crystal	system	theory	remark	quadrupole coupling C_Q of ¹⁷O [MHz]	field-gradient asymmetry η
amorphous InGaZnO4 of low density (5.24 g/cm³)	O atom (bonded to 2 In and 1 Ga; 2.94 Å from the defect) at an O vacancy (charge +2; the missing O was bonded to 2 Ga and 1 Zn; nearest metals Zn at 1.7 Å, Ga at 2.6 Å, Ga at 2.8 Å, Ga at 3.6 Å and Ga at 3.7 Å)	r2SCAN	such values missed their lab check; a learned potential made the glass; includes a lasting rearrangement of the glass	3.37	0.81